cubic double perovskite Ba2YTaO6
functional: r2SCAN+rVV10
volume: 15.0 Å³/atom

rock-salt TiC (Fm-3m)
functional: r2SCANh
lattice constant a: 4.318 Å
experimental value: a = 4.32 Å

Mg7Si4O14(OH)2 (C2)
functional: HSE06
formation energy: -2.70 eV/atom

inverse spinel CuFe2O4 (Imma)
functional: r2SCANh
magnetic moment: 0.14 μB/atom
experimental value: CuFe2O4 (inverse spinel, Fd-3m): saturation moment per atom 0.186 μB